Simulation summary

Formula	Symmetry	Case	Theory	Remark	Result
(11-20) AuBaInZn surface	R3m	thickness t = 9.1 Å	optPBE-vdW	doubtful: it includes the strain energy of another functional's geometry	specific surface energy 0.60 J/m^2
N5NbZr4	R-3m	neutral Zr-site vacancy (site 1 of 2), 30-atom supercell	r2SCAN+SOC	doubtful: the average over energy may be far from the value at the Fermi level itself, and can even change the other way	DOS within ~0.4 eV of EF 0.314 states/eV per atom